| compound | space group | functional | E_form [eV per atom] |
|---|---|---|---|
| La6Co2Sn | C2/m | r2SCAN | -0.22 |
| La₃Ir₂Ga₄ | C2/m | r2SCAN | -0.80 |